{"compound": "the reaction CH2C(C)CHO* → CH2C(C)CO* + H* on Ru(10-15)", "method": "r2SCAN+rVV10//rev-vdW-DF2", "remark": "not checked against measurements", "reaction energy (each species adsorbed separately) [eV]": -0.28}
{"compound": "the reaction AlH(hfac)* → AlH* + hfac* on Ir(111)", "system": "hfac: hexafluoroacetylacetonate", "method": "harmonic transition-state theory on r2SCAN+rVV10//rev-vdW-DF2", "remark": "the same calculation in rev-vdW-DF2 missed its lab check on barriers; a bond is so stretched that an adsorbate may be little more than its pieces", "log10 of the forward rate constant in s⁻¹ (200 °C)": -5.6, "log10 of the forward rate constant in s⁻¹ (300 °C)": -2.4, "log10 of the forward rate constant in s⁻¹ (400 °C)": -0.2}
{"compound": "4H-SiC(0001̄) with all other sites capped by H", "system": "reaction C2H4(g) → C2H4* (addition to dangling bonds; one C atom bonds to each site) at two neighbouring top atoms (bare C and bare C), in-plane supercell area 0.98 nm²", "method": "r2SCAN+rVV10", "remark": "this method missed its lab check on barriers; a spin crossing wasn't calculated; its electronic state is in doubt", "transition-state energy (relative to the separated reactants) [eV]": -0.23, "reverse barrier [eV]": 3.32}
{"compound": "S substituting for Ir at the Σ5 (310)[001] symmetric tilt grain boundary in CsCl-type IrAl", "system": "most stable site, one solute atom per 0.85 nm²", "method": "r²SCAN", "shortest S-Ir distance from the solute [Å]": 2.36, "shortest S-Al distance from the solute [Å]": 2.53, "Bader charge of the S solute [e]": -0.83, "Voronoi volume of the S solute [Å³]": 16.2}
{"compound": "amorphous InGaZnO₄ cooled from the melt at 3 K/ps", "system": "O atom (bonded to 2 Ga and 1 Zn; to 2 Ga and 2 Zn without the defect; 2.65 Å from the defect) at an O vacancy holding one H (charge -1; as H on metal; the missing O was bonded to 2 In, 1 Ga and 1 Zn; nearest metals In at 1.3 Å, In at 2.1 Å, Ga at 2.3 Å, Zn at 2.7 Å and Ga at 3.4 Å)", "method": "r²SCAN", "remark": "not checked against measurements; a learned potential made the glass; metals trap two of the electrons, and in HSE06 such forms are almost never as stable as charge +1; without the cell's charged background, about 0.2 eV higher per unit of positive charge; with the core hole its sign may differ", "initial-state O 1s binding-energy shift (relative to its element's mean in the defect-free film) [eV]": 0.24, "initial-state O 1s binding-energy shift (relative to the same atom without the defect) [eV]": 0.21}
{"compound": "tetragonal MoSi₂", "space_group": "I4/mmm", "system": "[100](011) slip, slip between atomic layers 0.98 Å apart, 2% in-plane biaxial compression", "method": "r²SCAN", "remark": "not checked against measurements", "unstable stacking fault energy (relaxed only along the normal) [mJ/m²]": 2188, "fraction of the slip at the energy's maximum (relaxed only along the normal)": 0.5, "greatest restoring stress (relaxed only along the normal) [GPa]": 24.78}
{"compound": "one Au atom on free-standing pristine hexagonal bilayer SiO2", "method": "RPBE on r2SCAN+rVV10 geometries", "remark": "not checked against measurements", "barrier to pass through the sheet from its deepest site [eV]": 0.63}
{"compound": "amorphous-phase GaF₃", "system": "reaction Ga* + F* + Hacac(g) → Ga(acac)* + HF(g) at a top Ga atom (originally bonded to 5 F), 1.39 nm² slab cell", "method": "HSE06-D3(BJ)//r2SCAN+rVV10", "remark": "not checked against measurements; one site of one small amorphous model", "reaction energy of the ligand's uptake [eV]": -0.95}